## orthorhombic LiInF4 in No. 60
r²SCAN results
remark: without LO-TO splitting
top optical phonon: 572 cm-1

## rhombohedral CaSn2N2 in No. 166
r2SCAN+rVV10 results
rms displacement along one axis at 0 K (Ca): 0.045 Å
rms displacement along one axis at 0 K (Sn): 0.036 Å
rms displacement along one axis at 0 K (N): 0.057 Å

## Cs2Li3GaO4 in Ibam, at 300 K
r²SCAN results
lattice thermal conductivity: 3.2 W/(m K)
isotopically pure lattice thermal conductivity: 3.2 W/(m K)
lattice thermal conductivity in 100 nm grains: 2.8 W/(m K)
lattice thermal diffusivity: 1.4 mm²/s
isochoric heat capacity: 2.24 MJ/(m³ K)
heat capacity weighted anharmonic linewidth percent of frequency: 3.4

## trigonal KGaPH in No. 156, at T = 600 K
r²SCAN results
lattice thermal conductivity (a): 2.5 W/(m K)
lattice thermal conductivity (b): 2.5 W/(m K)
lattice thermal conductivity (c): 1.6 W/(m K)